First-principles data

## Ta$_3$HfW$_2$ (space group P4/mmm)
PET-OMat-S (machine-learned potential) results
remark: without LO-TO splitting
top optical phonon: 170 cm-1